Calculated properties

compound  system  functional  remark  reaction energy (each species adsorbed separately) [eV]
reaction Al(C2H5)2(dmap)* → Al(C2H5)2* + dmap* on Al/Cu-terminated η2-CuAl(001) (axes b < c < a)  dmap: 1-dimethylamino-2-propoxide  rev-vdW-DF2  this method puts whole depositions too far uphill  0.33
the reaction Al(C2H5)3F* → Al(C2H5)3* + F* on Al/Ru-terminated RuAl(110)  -  rev-vdW-DF2  this method puts whole depositions too far uphill; a bond is so stretched that an adsorbate may be little more than its pieces  0.26